First-principles data

In experiments on unstrained TaTi3 (phase not stated), the band gap is 0 eV (a metal, no gap). Within HSE06, TaTi3 (I4/mmm) (cell parameters taken from TaAl3) is found to have a computed band gap of 0.00 eV.
In experiments on AgCl (Fm-3m), the band gap is 3.2 eV (298 K). Within HSE06, silver chloride (P6_3/mmc) is found to have a computed band gap of 2.35 eV.
Within LDA (VWN), CsLi2P (R-3m) is found to have a computed band gap of 0.47 eV.
Zr4Ga3Si5 (Cm) was studied in HSE06, where its computed band gap equals 0.00 eV.
Within TPSS, Rh2Sn3Ge (Fmm2) is found to have a computed band gap of 0.00 eV.
CeMnSi (P4/nmm) was studied in HSE06, where its computed band gap equals 0.00 eV.
Mg2STe (P3m1) (at 4 GPa) was studied in LDA, where its computed band gap equals 1.66 eV.
Experiment gives SrIn2O4 (Pnma) a band gap of 3.6 eV (tunnel structure). SrIn2O4 (Pnma) was studied in optB86b-vdW, where its computed band gap equals 2.01 eV.
Within LDA, In2LuAlS6 (R3) is found to have a computed band gap of 1.39 eV.
Within evGW@r2SCAN, Sn2PtS4Se2 (C2/m) (+0.5% biaxial strain parallel to (100)) is found to have a computed band gap of 1.51 eV.
CuSnAs2 (I-42d) was studied in HSE06, where its computed band gap equals 0.00 eV.
Within HSE12+SOC, SrPdSiGe2 (Fmm2) is found to have a computed band gap of 0.00 eV.